Calculated properties

| Compound | Space group | System | Functional | Remark | Result |
|---|---|---|---|---|---|
| Au8Ga2Sb | C2/m | - | DFT (LDA) | - | formation energy -0.06 eV atom⁻¹ |
| NaCuZr2F11 | P-1 | neutral F vacancy (site 3 of 6), 30-atom cell, from the pure elements | r2SCAN+rVV10 | doubtful | defect formation enthalpy ΔHf 4.19 eV |
| VAlO3(100) surface | P21/m | 14.7 Å thin film | PBEsol+U | not the ground state | magnetization M 0.40 μB per atom |
| MgCd6Te7 | Cm | zinc at the cadmium position (site 3 of 3), 1 out of 12 | MACE-MPA-0 (machine-learned potential) | - | energy of substitution 0.06 eV |
| La3CoGa3Ge2(10-10) surface | P-62m | 6.2 Å thin film | MACE-MPA-0 (machine-learned potential) | - | specific surface energy 0.83 J/m² |
| Ba2Zr6O13 | C2/m | neutral barium on the zirconium site (site 2 of 3), 42-atom simulation cell, with respect to the elemental phases | DFT-r2SCAN | - | defect formation enthalpy ΔHf -0.36 eV |
| Sc3Rh2In3(10-10) surface | P-62m | 12.8 Å thin film | HISS | - | calculated bandgap 0.00 eV |
| MnS2 | - | neutral vacant sulfur site in a sheet, Mn-rich limit, 36-atom supercell | DFT-HSE06 | doubtful: it includes the strain energy of another functional's geometry | defect formation enthalpy ΔHf -0.40 eV |
| Sr2UCu2S5 | C2/m | (010) surface, 3.9 Å film | HSE12 | - | E_vac − E_CBM 2.11 eV |
| Ge2ZrF8 | C2/m | sheet, 1 layer | HISS | - | E_vac − E_CBM 1.56 eV |
| Pb3O4(100) surface | Pbam | 10.2 Å thin film | DFT-HSE06 | - | ionisation energy 6.66 eV |
| Hf4Zr2CO2 | C2/m | - | DFT-PBEsol | - | calculated bandgap 0.00 eV |
| ZrTi2N3 | P-3m1 | lead at the zirconium position, 1 out of 8 | DFT-r2SCAN | - | electronic density of states near the Fermi level (within about 0.4 eV) 0.385 states/eV per atom |
| BiSb3Se6 | P21/m | - | DFT-r2SCAN | - | cell length a 11.94 Å; cell parameter along the b axis 4.059 Å; c 12.68 Å |
| Mg2CuAs2O8 | P-1 | neutral vacant oxygen site (site 4 of 4), 26-atom simulation cell, with respect to the elemental phases | r2SCAN+rVV10 | doubtful: it includes the strain energy of another functional's geometry | defect formation enthalpy ΔHf 3.27 eV |
| Ni6Cu3Sn2Sb | P-3m1 | - | PET-OMat-S (machine-learned potential) | - | formation energy -0.12 eV atom⁻¹ |
| Nb5Tl | Cmmm | - | DFT-HSE06 | - | electronic density of states near the Fermi level (within about 0.4 eV) 0.643 states/eV per atom |
| FrRb2Br3 | P-3m1 | neutral vacant bromine site (next to 3 Fr and 3 Rb), 24 atoms per supercell | DFT (LDA) | doubtful: the moment doesn't fit the electron count, so bands are partly filled on this k-mesh | calculated largest energy gap near the Fermi level 3.390 eV; calculated E_LUMO − E_HOMO 0.000 eV |
| Mg4Ta3MnN8 | R-3m | neutral magnesium on the tantalum site, 32 atoms per supercell | DFT-HSE06 | - | electronic density of states near the Fermi level (within about 0.4 eV) 0.089 states/eV per atom; degree of spin polarisation around EF 35.34 %; net μ_spin per cell 8.611 Bohr magnetons; largest atomic spin magnetic moment 4.229 Bohr magnetons |
| ZrVMoGe2 | Pmc21 | - | PET-OMat-S (machine-learned potential) | - | Hill-averaged shear modulus GH 77.67 GPa; E_VRH 199.4 GPa; maximum phonon frequency at Γ (simulation cell) 293.6 cm^-1; mixing enthalpy with respect to P4/mbm V2MoGe2 and P4/mbm Zr2MoGe2 45.34 meV per atom; Poisson's ratio (Voigt–Reuss–Hill average) 0.284; polycrystalline longitudinal sound velocity 5.763 km/s |
| MgNi3B | Pm-3m | neutral vacant boron site, 35 atoms per supercell | DFT-PBEsol | doubtful: the average over energy may be far from the value at the Fermi level itself, and can even change the other way | electronic density of states near the Fermi level (within about 0.4 eV) 0.502 states/eV per atom |
| CsSiP2O7F | P21 | gallium at the silicon position, 1 out of 4 | DFT-r2SCAN | - | cell length a 4.628 Å; cell parameter along the b axis 8.122 Å; c 9.711 Å; ⟨d⟩ from the doped site to its 6 NNs 1.939 Å; atomic volume change ΔΩ/Ω0 2.611 % |
| Sr2SiO4 | P21/m | (100) surface, 10.4 Å film | DFT-PBEsol | - | specific surface energy 0.67 J/m² |
| CuNiO2 | - | (100)-oriented slab, ~7 Å thick, indexed on the ordered crystal's axes, outermost Cu replaced by Na | DFT-r2SCAN | - | electron work function 4.67 eV |